First-principles data

We ran DD-PBE0 on r²SCAN geometries on an K atom inserted into amorphous Si3N4 (charge q = +1, EF − E_VBM = Eg/2, mean of the per-cell minimum-energy sites) (remark: not checked against measurements; a learned potential made the glass; the guest binds to a flaw of the glass in some cells; the glass settled further in some cells) and found that its formation energy with μ_K set to the energy of an isolated K atom is -1.41 eV. When Ni incorporated on the Mo sublattice in dimolybdenum nitride [No. 141] is calculated with optB86b-vdW on r²SCAN geometries (remark: not checked against measurements; the host's order may not be its lowest; the perfect host can distort, which makes this less sure; may not be converged with the cell's size), the Ni impurity formation energy, referenced to bulk Ni and bulk Mo is 0.36 eV.